First-principles data

Within PBEsol on HSE06 geometries, Sn-site Au (Au_Sn) in rutile SnO2 (P42/mnm) (charge -1, spin 1, about D2h symmetry, nucleus: Sn with 6 O at 2.02 to 2.08 Å, 3.73 Å from the atom with the most spin, mean of 4 alike) (remark: the ground state is unsure; the isotropic part lacks core polarization) is found to have a Fermi contact term of the ¹¹⁹Sn hyperfine interaction of -164 MHz and an axial component b of the tin-119 hyperfine tensor (A∥ = A_iso + 2b) of -3.77 MHz.